Simulation summary

Calculations on the etch step (*Si)3Si(OH) + H2O(g) → (*Si)2Si(OH)2 + *SiH (H2O breaking the Si-Si back bond) on H/Si(111) at a coverage of one H on every top-layer Si atom (cell area 1.15 nm²) with r2SCAN+rVV10 yield a product Si-O bond length (new bond) of 1.66 Å and a product Si-H bond length (new bond) of 1.49 Å.
Calculations on the reaction O-H* + Si2Cl6 → O-Si(SiCl3)Cl2* + HCl on amorphous SiO2 with 4.1 OH per nm² (1.45 nm² cell) with r2SCAN+rVV10 (remark: one patch of a glass that a learned potential made; the slab has a lower form) yield a product-state length of the newly formed Si–O bond of 1.63 Å.
With r2SCAN+rVV10, we obtain for the reaction O-H* + Si2H6 → O-SiH3* + SiH4 (first ligand exchange) on hydroxylated α-Al2O3(0001) with 15.3 bridging OH/nm² (1.37 nm² supercell) a bond distance of the new Si-O bond in the product state of 1.70 Å.
With r2SCAN+rVV10, we obtain for the reaction SiMe3(NMe2) → SiMe3* + NMe2* (dissociative adsorption) on anatase-TiO2 (101) surface without adsorbates (1.16 nm² supercell) a bond distance of the new Si-O bond in the product state of 1.68 Å and a bond distance of the new N-Ti bond in the product state of 1.90 Å.